PrHfPd6 (space group P4/mmm), (001) surface by r²SCAN => adsorption energy of H by r2SCAN -0.88 eV, adsorption energy of N by r2SCAN 0.25 eV, adsorption energy of H less that of N by r2SCAN -1.125 eV
wurtzite ZnO (space group P63mc), interstitial Br by the study of a defect in DD-RSH-CAM (with r2SCAN's lattice and size correction) => defect's donor level by DD-RSH-CAM, below the conduction-band bottom 1.42 eV, defect's acceptor level by DD-RSH-CAM, above the valence-band top 3.38 eV, defect's deepest level by DD-RSH-CAM, from the nearer band edge 1.42 eV
N4NaZr3 (space group #65) by r²SCAN => density 6.03 g/cm³, energy above competing phases 33 meV/atom, cohesive energy 6.32 eV/atom, states at Fermi level 0.15 per eV per atom
GeS4Si (space group #82) by G₀W₀@r2SCAN (with r2SCAN's spin-orbit coupling added) => computed least direct gap by G0W0 with spin-orbit coupling 4.37 eV, computed excess of the least direct gap over the band gap by G0W0 with spin-orbit coupling 0.30 eV
B2Mo2Ti(111) surface (space group #127) by r²SCAN => surface energy 3.32 J/m2
wolframite-type O4ScTa by r²SCAN => computed least direct gap 4.66 eV
In7IrSe20 (space group #1) by r2SCAN+rVV10 => net moment 0.00 μB/atom
CdN2Si (space group #122) by r2SCAN+rVV10 => volume 11.7 Å³/atom
Na2CaP2O7 (space group P-1) by HSE06 => computed least direct gap 6.97 eV
Sb2Te3 (space group R-3m) by HSE06+D3 => computed least direct gap 0.20 eV, computed band gap with spin-orbit coupling 0.16 eV, density 6.84 g/cm³, energy above competing phases -34 meV/atom; vs lab value: band gap = 0.3 eV (tetradymite, 298 K), density = 6.44 g/cm³ (298 K)
AlAs3Ca2Pt7 (space group #119) by r²SCAN => energy of formation -0.86 eV/atom
Ag2O2Pb (space group #15) by HSE06 => computed band gap 2.13 eV
Cd(C4H3O2N2)Cl·H2O (space group P21/c) by HSE06 => computed least direct gap 4.99 eV, computed band gap with spin-orbit coupling 4.99 eV
Ba7O32RbW8 (space group #1) by B3LYP => net moment 0.02 μB/atom
O9Rb2Si3Sn (space group #176) by HSE06 => net moment 0.00 μB/atom
EuIn2(10-12) surface (space group #194) by RPBE => adsorption energy of N by RPBE 0.50 eV
BiIIn2Se4 (space group #62) by r2SCAN+rVV10 => shear modulus 14 GPa, Young's modulus 35 GPa
Ni4Si4Y3 (space group #71) by r²SCAN => volume 16.5 Å³/atom
BiO6Sm3 (space group #148) by r²SCAN => energy of formation -3.07 eV/atom
IrLaMg3 (space group #11) by r2SCAN+rVV10 => shear modulus 21 GPa, Young's modulus 55 GPa
MgNa2Te2(010) surface (space group #72) by r²SCAN => ionization energy 5.09 eV
CuV5O12 (space group C2) by r2SCAN+U => shear modulus 33 GPa, Young's modulus 86 GPa
Ga2O6Sr3 (space group #139) by r2SCAN+rVV10, averaged at 300 K => mean hole mass 1.23 mₑ
S12Ta7 (space group #12) by r2SCAN+rVV10 => energy of formation -1.24 eV/atom
Ge2Mg2Rh(100) surface (space group #12) by r²SCAN => surface energy 1.12 J/m2
Sr2Pt2Al (space group C2/c), (110) surface by learned potential, on a structure that it relaxed and DFT didn't => adsorption energy of H by a learned potential, on a structure that it relaxed and DFT didn't -0.84 eV
AgCuMg2 (space group #123) by r²SCAN => volume 16.6 Å³/atom
CrMg7Mo16O32 (space group #23) by r2SCAN+U => bulk modulus 157 GPa
K2SnTe4Zn (space group #121) by r2SCAN+rVV10 => net moment 0.00 μB/atom
KInCr2O8 (space group R-3) by r2SCAN+rVV10 => density-of-states mass of the electrons 8.30 mₑ, density-of-states mass of the holes 19.45 mₑ, electrons' least distance to the next band, among the states near their edge 0.18 eV, electron mass in the lightest direction 2.10 mₑ, electron mass in the heaviest direction 40.98 mₑ, distance from the electrons' edge to the other spin's 0.00 eV
Ba4SrSn5O15 (space group P4/mmm), neutral O vacancy by r²SCAN => change of the net moment by a vacancy 0.00 μB
Al8C5N(0001) surface (space group #166) by r²SCAN => surface energy 0.69 J/m2